{"compound": "tetragonal TaVIr6Al4", "space_group": "I4/mmm, tetragonal", "method": "DFT-LDA", "ΔH_f [eV/atom]": -0.87}